First-principles data

In3 Zr1 [I4/mmm, No. 139], (001)-oriented surface / r²SCAN / r2SCAN-calculated energy of nondissociative adsorption of NH$_{3}$ -1.07 eV
Cu8As [I4/mmm], (111) surface / r²SCAN / work function 4.56 eV
Hg2 O4 Si1 [Pbcn, No. 60] / r2SCAN+D4 / ρ 7.96 g cm⁻³ / formation energy ΔE$_{cp}$ relative to the most competing phases 24 meV/atom
Nb2PdTe6 [C2/m], (20-1) surface / r2SCAN+rVV10 / work function 5.10 eV
Co2 Er1 Si2 [I4/mmm, No. 139], (105)-oriented surface, no spin / r²SCAN / specific surface energy 2.08 J m-2
O40 Si7 Sn1 Zn16 [Cm, No. 8] / r²SCAN / r2SCAN-calculated ε$_{inf}$ 2.82
Mg1 Ni2 O5 [Cmcm, No. 63] / r²SCAN / average volume per atom 12.8 Å³ per atom
Na3Sc2Pb3 [P63/mcm], (10-10) surface / r²SCAN / work function 2.58 eV